HSE06+D3 gives IAtCl₂ (P1̄) (under 0.5 GPa pressure) a unit-cell parameter a of 5.449 Å, a cell parameter along the b axis of 5.863 Å, a c-axis length of 9.413 Å, a crystal density of 4.695 g/cm3, a ⟨dNN⟩ of 2.560 Å and a distance from iodine to the closest atom in its first coordination shell of 2.431 Å.
HSE06 gives Sc2PdSi2 (C2/m) a frequency of the lowest Γ-point optical mode (negative values denote imaginary frequencies) of 103.9 cm⁻¹.
PBEsol gives Cs₂Ag₃I₂Br₃ (C2/m) (remark: doubtful: it relaxed to a cell whose proportions differ from the given one's by over 8%) an atomic volume of 33.9 A^3/atom.
HSE06+D3(BJ) predicts that C₁₀H₂CuF₁₂O₄ (P1̄) (under 1 GPa pressure) has a calculated band-gap energy of 3.76 eV.